Computed values

Within HSE06+D3, orthorhombic K2GeAs2 [Ibam] is found to have a calculated least direct gap of 1.70 eV, a calculated band gap with spin-orbit coupling of 1.60 eV, a density of 3.47 g/cm³ and an energy above competing phases of -18 meV/atom.
monoclinic Be2Sn2As3P [C2] was studied in HSE06 hybrid DFT, where its calculated least direct gap equals 1.54 eV.
Within HSE06 hybrid DFT, tetragonal Cd4BeSe5 [I-4] is found to have a calculated least direct gap of 1.97 eV and a calculated band gap with spin-orbit coupling of 1.83 eV.
Within HSE06 hybrid DFT, CaB2O4 [P21/c] is found to have a calculated least direct gap of 8.49 eV.
rhombohedral Mg3MoO6 [R3] was studied in r2SCAN meta-GGA, where its calculated least direct gap equals 2.98 eV.
trigonal Ge3TeSe2 [P3m1] was studied in HSE06+D3, where its calculated least direct gap equals 0.93 eV, its calculated band gap with spin-orbit coupling equals 0.54 eV, its density equals 5.69 g/cm³ and its energy above competing phases equals 36 meV/atom.
Within HSE06 hybrid DFT, cubic Sm2Mn2O7 [Fd-3m] (remark: 4f levels left out) is found to have a calculated least direct gap of 2.45 eV.
In the lab, GaP (F-43m) shows a smallest direct gap of 2.76 eV (E0 transition) and a band gap of 2.26 eV (approximate). 3C-gallium monophosphide was studied in HSE06 hybrid DFT, where its calculated least direct gap equals 2.86 eV and its calculated band gap with spin-orbit coupling equals 2.22 eV.
Within HSE06 hybrid DFT, OsGa3 [P42/mnm] is found to have a calculated least direct gap of 1.47 eV.
orthorhombic SrIn2Se2S2 [Cccm] was studied in HSE06 hybrid DFT, where its calculated least direct gap equals 2.98 eV and its calculated band gap with spin-orbit coupling equals 2.89 eV.
stetindite (cerium(IV) orthosilicate) was studied in HSE06 hybrid DFT, where its calculated least direct gap equals 3.23 eV and its calculated band gap with spin-orbit coupling equals 3.09 eV.
Within HSE06 hybrid DFT, W3MoSe8 [P-6m2] is found to have a calculated least direct gap of 1.64 eV and a calculated band gap with spin-orbit coupling of 1.34 eV.